orthorhombic WTi₃CN in No. 38; HSE06; density of electronic states g(E) within roughly 0.2 eV on either side of the Fermi level 0.395 states/eV per atom
RbVBr3 in P63/mmc; mTASK (remark: not the ground state); max. atomic spin moment ms 2.833 μB; vs expt.: ordered moment = 1.53 μB (for V, neutron diffraction)
trigonal MgZnSe₂ in No. 156, at p = 1.5 GPa; PBE0; calculated bandgap energy 3.46 eV
orthorhombic Ga₂AlBP₄ in No. 38, ε_[010] = -3%, uniaxial; PBEsol; strain energy Es 8.674 meV atom⁻¹; tension-positive uniaxial stress -5.223 GPa
tetragonal Cd₈SeTe₇ in No. 111; N12; hole eff. mass (directional harmonic avg.) 0.141 m_e
TlPO4 in I-4; WC; E_form -1.55 eV per atom
monoclinic Ti₄Co₇Ni in No. 10; PBEsol; S-wave velocity of the polycrystalline material 3.914 km s⁻¹; Debye temperature from elastic constants 570.6 K
trigonal Si₇Ge₉ in No. 156; HSE06; volume 21.6 A^3/atom
orthorhombic CdLa₂ in No. 63; r2SCAN; E_form -0.26 eV per atom
monoclinic Ca₂Mn₂Ge₂C in No. 12; HSE06; magnetization M 1.05 μB/atom
hexagonal NaBeBi in No. 194; PBEsol; C13 7.97 GPa; C33 32.94 GPa; C44 11.47 GPa; νH 0.217; isotropic aggregate VP 3.349 km s⁻¹; S-wave velocity of the polycrystalline material 2.014 km s⁻¹
LiTaRuSn in F-43m; SCAN; hole eff. mass (directional harmonic avg.) 0.583 m_e
h-TiAl₂, -3% isotropic strain within the (100) plane; HSE06; lowest zone-center optical phonon frequency (negative if imaginary) 220.8 cm^-1
Mg2BiAsO6 in Cmcm; r2SCAN+D4; ⟨ε∞⟩ 3.452; static refractive index n(0) averaged over directions 1.858
BeCN2 in I-4m2; PBE0-1/3; calculated lowest direct band-gap energy E_dir 7.048 eV
monoclinic TaNbPt₂Pd₈ in No. 12, ε_[100] = +3%, uniaxial; r2SCAN+SOC; density of electronic states g(E) within roughly 0.4 eV on either side of the Fermi level 0.590 states/eV per atom
orthorhombic Ti₃Ir in No. 71; MACE-MPA-0 (machine-learned potential); lowest zone-center optical phonon frequency (negative if imaginary) 129.6 cm^-1
tetragonal TiRuPdGa in No. 119; PBEsol; Debye temperature from elastic constants 409.8 K
trigonal KRhS₂ in No. 164; B1WC; calculated bandgap energy 2.23 eV
Li3AuCl4 in R3m; HSE06; volumetric mass density 3.402 g/cm^3; average nearest-neighbor distance ⟨dNN⟩ 2.364 angstrom; length of lattice vector a 3.917 angstrom; unit cell dimension c 39.62 angstrom; mean distance between the gold site and the 4 closest atoms 2.596 angstrom
orthorhombic ScNi₄Pb in No. 65, constrained to the ScNi₄Ga lattice; HSE03; lowest zone-center optical phonon frequency (negative if imaginary) -80.00 cm^-1
cubic ZrRhAs in No. 216; LDA; C44 76.32 GPa; νH 0.333; isotropic aggregate VP 5.576 km s⁻¹; S-wave velocity of the polycrystalline material 2.790 km s⁻¹; Debye temperature from elastic constants 355.8 K
La2AsTe in R-3m, -0.5% biaxial strain in the (11-20) plane; PET-OMat-S (machine-learned potential); strain energy Es 0.530 meV atom⁻¹; average in-plane stress (σxx + σyy)/2 (tensile > 0) -0.540 GPa
rhombohedral Cd₃ZnSe₄ in No. 160; HSE06; volume 27.5 A^3/atom